DFT results

Formula, Space group, Method, Average volume per atom [A^3/atom]
BaNiAs2, Cmcm, r²SCAN, 21.6
La₃Au₄Al₄, "Immm, #71", r²SCAN, 21.8
Sc₄SeS₃, "Cmmm, #65", r²SCAN, 18.4
Be₂GeSiAs₄, "I4̄, #82", r²SCAN, 19.4